According to WC, a sheet of Sn2SSe3 (remark: doubtful) has an IP of 6.06 eV.
According to PBEsol, a 2D slab of ordered Ge<sub>0.5</sub>Sn<sub>0.5</sub>Se<sub>2</sub> has an IP of 5.73 eV.
At the HSE06 level, a 2D slab of ordered Hf<sub>0.5</sub>Ti<sub>0.5</sub>S<sub>3</sub> (-1% in-plane biaxial strain) (remark: doubtful) shows an IP of 6.21 eV.
According to HSE06@PBE, a sheet of SnCdBi4Te8 (remark: doubtful) has an IP of 5.53 eV.
According to RPBE+D3, a 2D slab of arsenic(III) telluride has an IP of 4.69 eV.
According to PBEsol, a 2D slab of HfPtS<sub>2</sub>Se<sub>2</sub> (+0.8% in-plane biaxial strain) (remark: doubtful) has an IP of 5.75 eV.
According to PBEsol, a sheet of AlGa5Se6 (remark: doubtful) has an IP of 5.79 eV.
At the LDA level, a sheet of Al2SeS (+3% biaxial strain in its plane) shows an IP of 5.94 eV.
At the r²SCAN level, a sheet of TiS2 shows an IP of 6.11 eV.
According to LDA, a 2D slab of ordered InSe<sub>0.5</sub>S<sub>0.5</sub> (remark: doubtful) has an IP of 6.47 eV.
At the LDA level, a 2D slab of SnSSe (remark: doubtful) shows an IP of 6.01 eV.
At the HSE03 level, a 2D slab of molybdic oxide (in-plane uniaxial ε = +1%, ⊥ shortest lattice translation, other dimensions kept constant) shows an IP of 9.50 eV.
At the LDA level, a 2D slab of ordered Sn<sub>0.375</sub>Ge<sub>0.625</sub>S<sub>0.5</sub>Se<sub>0.5</sub> (+1% in-plane biaxial strain) (remark: doubtful) shows an IP of 4.86 eV.
At the PBEsol level, a sheet of SnGeSb4Te8 (+1% biaxial strain in its plane) shows an IP of 4.73 eV.
According to PBEsol, a sheet of In6TeSSe4 (+3.2% in-plane uniaxial strain perpendicular to the shortest lattice vector) (remark: doubtful) has an IP of 5.59 eV.
According to PBE, a 2D slab of InGaSe<sub>3</sub> (remark: doubtful) has an IP of 6.20 eV.
According to PBEsol+U, a 2D slab of manganese diiodide has an IP of 5.94 eV.
At the PBEsol level, a 2D slab of molybdenum(IV) telluride (in-plane uniaxial ε = -0.8%, ⊥ shortest lattice translation) shows an IP of 4.92 eV.
At the LDA level, a 2D slab of ordered AsSbSe<sub>1.5</sub>Te<sub>1.5</sub> (remark: doubtful) shows an IP of 5.30 eV.
According to PBE, a 2D slab of LiCuBr<sub>2</sub> (in-plane uniaxial ε = -1%, ⊥ shortest lattice translation) (remark: doubtful: the reference from which the result counts may be unsound) has an IP of 5.48 eV.
According to HSE06, a sheet of HfSSe has an IP of 6.21 eV.
According to PBEsol, a sheet of LaYGeI2 (remark: doubtful) has an IP of 4.61 eV.
According to PBE, a 2D slab of SbGaSe<sub>2</sub>Te (remark: doubtful) has an IP of 4.26 eV.
At the HSE06 level, a 2D slab of MnNiCl<sub>4</sub> shows an IP of 7.52 eV.
At the PBE level, a 2D slab of cobalt dichloride (+1.2% in-plane biaxial strain) shows an IP of 6.37 eV.
At the PBEsol level, a 2D slab of Hf<sub>2</sub>TiSnS<sub>8</sub> shows an IP of 6.27 eV.
According to PBE, a 2D slab of GeSb<sub>2</sub>S<sub>4</sub> (remark: doubtful) has an IP of 6.04 eV.
According to PBEsol, a 2D slab of Bi<sub>3</sub>In<sub>2</sub>GaSe<sub>6</sub>Te<sub>3</sub> (remark: doubtful) has an IP of 5.01 eV.
According to LAK, a 2D slab of Pt<sub>3</sub>SSe<sub>5</sub> (remark: doubtful) has an IP of 6.27 eV.
At the PBEsol+SOC level, a 2D slab of ordered MoS<sub>1.5</sub>Se<sub>0.5</sub> (remark: doubtful) shows an IP of 5.50 eV.
At the PW91 level, a 2D slab of platinum disulphide shows an IP of 6.37 eV.
At the PBE level, a sheet of Sb2Se2Te (remark: doubtful) shows an IP of 5.02 eV.